α-cristobalite SiO₂(101) slab bearing 4.9 single silanols (≡Si-OH) per square nanometer of surface, band of the Zn-O stretch of O bonded to Hf and Zn (one mode per cell) at the reacting site after the step Zn-O-H* + Hf(NMe2)4 → Zn-O-Hf(NMe2)3* + HNMe2 (earlier: ZnMe2 binds at O-H and loses Me as CH4, then H2O replaces the grafted group's Me with OH, releasing CH4), simulation cell of 1.6 nm² by rev-vdW-DF2 (remark: such values missed their lab check in r2SCAN+rVV10; the product may have lower forms) -> harmonic vibrational wavenumber ν̃ 431 cm^-1